{"formula": "gas-phase ligand exchange between WH3(O)F and SiH4 to form WH4(O) and SiH3F", "xc": "ωB97X-D3(BJ) (ωB97X-V for some structures)", "Δ‡S at 298 K and 1 bar (singlet PES, referenced to separated reactants) [J/(mol K)]": -146.5, "zero-point energy correction to the activation enthalpy from separated reactants (singlet pathway) [kJ/mol]": 8.2}
{"formula": "gas-phase proton-transfer reaction GeCl3F + HF → GeCl2F2 + HCl", "xc": "ωB97X-D3(BJ)", "Δ‡S at 298 K and 1 bar (singlet PES, referenced to separated reactants) [J/(mol K)]": -142.0, "zero-point energy correction to the activation enthalpy from separated reactants (singlet pathway) [kJ/mol]": -1.4}
{"formula": "gas-phase abstraction Rh(EtCp)(CO)2 + NH2 → Rh(cyclo[C(CHCH3)CHCHCHCH])(CO)2 + NH3", "xc": "ωB97X-D3(BJ)", "entropy of activation at 298 K and 1 bar (doublet pathway, from separated reactants) [J/(mol K)]": -134.8, "zero-point energy correction to the activation enthalpy from separated reactants (doublet pathway) [kJ/mol]": -3.2}
{"formula": "gas-phase protolysis Cu(dmap)2 + CH3CH(CH3)OH → Cu(CH3CH(CH3)O)(dmap) + Hdmap", "case": "Hdmap: 1-dimethylamino-2-propanol, dmap: 1-dimethylamino-2-propoxide", "xc": "ωB97X-D3(BJ)", "entropy of activation at 298 K and 1 bar (doublet pathway, from separated reactants) [J/(mol K)]": -198.9, "zero-point energy correction to the activation enthalpy from separated reactants (doublet pathway) [kJ/mol]": -2.5}
{"formula": "gas-phase ligand exchange between WBr5 and SiH2Cl2 to form WBr4Cl and SiH2BrCl", "xc": "ωB97X-D3(BJ)", "entropy of activation at 298 K and 1 bar (doublet pathway, from separated reactants) [J/(mol K)]": -188.2, "zero-point energy correction to the activation enthalpy from separated reactants (doublet pathway) [kJ/mol]": 2.9}
{"formula": "gas-phase protolysis Pt(CH2CHCH2)2 + CH3C(O)OH → Pt(CH2CHCH2)(CH3C(O)O) + CH3CHCH2", "xc": "ωB97X-D3(BJ)", "Δ‡S at 298 K and 1 bar (singlet PES, referenced to separated reactants) [J/(mol K)]": -167.3, "zero-point energy correction to the activation enthalpy from separated reactants (singlet pathway) [kJ/mol]": -10.5}
{"formula": "the gas-phase protolysis Ir(acac)3 + HI → Ir(acac)2I + Hacac", "case": "Hacac: acetylacetone (enol), acac: acetylacetonate", "xc": "ωB97X-D3(BJ)", "Δ‡S at 298 K and 1 bar (singlet PES, referenced to separated reactants) [J/(mol K)]": -140.7, "zero-point energy correction to the activation enthalpy from separated reactants (singlet pathway) [kJ/mol]": 13.6}
{"formula": "the gas-phase protolysis RhCp(CO)2 + CH3C(O)OH → Rh(CH3C(O)O)(CO)2 + CpH", "xc": "ωB97X-D3(BJ)", "Δ‡S at 298 K and 1 bar (singlet PES, referenced to separated reactants) [J/(mol K)]": -176.9, "zero-point energy correction to the activation enthalpy from separated reactants (singlet pathway) [kJ/mol]": -12.7}